Simulation summary

KTaO3 [Pm-3m] by HSE06@PBE → calculated bandgap energy 3.9 eV [experimental value: band gap 3.5 eV (perovskite, approximate)]
cubic BP, +1.6% uniaxial strain along [001] by GFN1-xTB (tight binding) → calculated bandgap energy 2.0 eV [experimental value: unstrained BP (F-43m): band gap 2.0 eV (298 K)]